First-principles data

[r2SCAN+rVV10] a free-standing (112) film of 8 cation layers cut from tetragonal (P42/nmc) HfO2, indexed on a 3.6 × 3.6 × 5.2 Å cell, with 1 HCl taken up on each face per 36 Å² cell (remark: the same calculation in HSE06 missed its lab check; it may have no barrier to the lower form; sensitive to the arrangement of H; only metastable; the k-mesh can miss a band edge): ionisation energy (from the bulk band edge, mean of both faces) = 8.86 eV